[HSE06 hybrid DFT] wurtzite AlN [P63mc], B on Al's site next to interstitial H, charge 0, spin 1/2, about Cs symmetry, nucleus: Al with 4 N at 1.89 to 1.93 Å, 3.13 Å from the atom with the most spin, mean of 2 alike (remark: this charge is never the stable one; the isotropic part lacks core polarization): ²⁷Al Fermi contact coupling A_iso = 19.9 MHz, axial part b of the aluminum-27 hyperfine interaction (A∥ = A_iso + 2b) = 1.42 MHz